First-principles data

Calculations on an In atom (bonded to 5 O; 3.85 Å from the defect) at interstitial H (charge +1; as a hydroxyl; nearest metals Ga at 2.3 Å, In at 2.7 Å, In at 2.8 Å, Ga at 2.8 Å and In at 3.0 Å) in a-InGaZnO4 with LAK on r²SCAN geometries (remark: such values missed their lab check, which had only other elements; a learned potential made the glass) yield a quadrupole coupling C_Q of ¹¹⁵In of 330 MHz.